Simulation summary

Q: What does DFT (LDA) give for ruthenium tetroxide (C2/c) (under 2 GPa pressure)?
A: The cell volume per atom is 12.1 Å3/atom.